Simulation summary

r²SCAN+rVV10 predicts that In2Te3 in P-3m1 has an interband ε2 (0.5 eV) of 8.0, an interband ε2 (0.75 eV) of 4.0, an interband ε2 (1 eV) of 2.5, an interband ε2 (1.25 eV) of 2.7, an interband ε2 (1.5 eV) of 3.3 and an interband ε2 (2 eV) of 8.4.